Simulation summary

Compound, Space group, Theory, Density of states within about 0.4 eV of the Fermi energy [states/eV per atom]
PdSrTe, "P-6m2, No. 187", BEEF-vdW, 0.137